DFT results

| crystal | case | theory | remark | log10 of the binding constant at 25 °C |
|---|---|---|---|---|
| aqueous equilibrium [Ce(H2O)8]³⁺ + C4H2O4²⁻ ⇌ [Ce(C4H2O4)(H2O)8]⁺ | ligand, in any protonation state: maleate | r²SCAN-D4/SMD//B3LYP-D4 with no outer waters | the same calculation in ωB97M-V/SMD missed its lab check; the method's mean absolute error on like measurements is 10.1 log units; Ce's f orbital was held fixed, which can move it by several kJ/mol | 12.9 |